DFT results

formula; space group; method; result
Nd7S6Cl9; P2/c; r²SCAN+rVV10; effective mass of holes in the c direction 0.43 mₑ
AcNiTcO6; P312; r²SCAN+U; "effective mass of holes in the a–b plane 3.1 mₑ; effective mass of holes in the c direction 6.1 mₑ"
Nd3CuGeSe7; P63; r²SCAN+rVV10; "effective mass of holes in the a–b plane 0.76 mₑ; effective mass of holes in the c direction 4.0 mₑ"
Tl3PbCd2F9 (thallium lead cadmium fluoride); P-3m1; DFT (r2SCAN); "effective mass of holes in the a–b plane 1.6 mₑ; effective mass of holes in the c direction 1.6 mₑ"